Computed values

According to DFT-r2SCAN, defect complex of an oxygen vacancy and an added hydrogen atom near the a-HfO₂/a-Al₂O₃ heterointerface (a-HfO₂ side of interface 1, d = 5.5 Å) (remark: one site in one model; includes a wider rearrangement of the stack; not checked against measurements) has a H binding energy relative to interstitial H 5.8 Å into a-HfO₂, positive if bound, E_F at the CBM of a-HfO₂ of -0.11 eV.